First-principles data

When Ru(cyclo[CCHCHCHCHCH])(chd) adsorbed on Ru(0001) precovered with 7.5 CO per nm² (1.59 nm² cell, chd: 1,3-cyclohexadiene) is calculated with RPBE//rev-vdW-DF2 (remark: the same calculation in rev-vdW-DF2 missed its lab check on clean surfaces), the energy of formation from Ru(s), CH$_{4}$(g) and H$_{2}$(g) is 16.55 eV and the adsorption energy relative to that on the clean surface (positive = destabilized) is 2.30 eV.
When Mo(cyclo[C(CHCH3)CHCHCHCH])(EtCp) adsorbed on Mo(110) is calculated with optB88-vdW//rev-vdW-DF2 (remark: the same calculation in rev-vdW-DF2 missed its lab check), the energy of formation from Mo(s), CH$_{4}$(g) and H$_{2}$(g) is 10.42 eV.
We ran r²SCAN+rVV10//rev-vdW-DF2 on NH adsorbed on Rh(111) precovered with 4.0 C per nm² (1.01 nm² cell) (remark: the same calculation in rev-vdW-DF2 missed its lab check on clean surfaces; the layer rearranges into a higher form than its reference, and a lower one may exist; the slab's lower magnetic state isn't used) and found that its E$_{form}$ using NH$_{3}$ gas and H$_{2}$ gas as references is 0.08 eV and its adsorption energy relative to that on the clean surface (positive = destabilized) is 0.36 eV.
We ran DFT-HSE06 on O at an interstitial site in amorphous InGaZnO$_{4}$ formed by cooling at 3 K/ps (mean over 3 sites with 1 In + 1 Ga + 1 Zn around the defect's anion, Fermi level at the conduction band minimum, against ½O2) (remark: a learned potential made the glass; not checked against measurements, and a related check on crystals missed) and found that its formation energy in charge state -2 is -0.88 eV.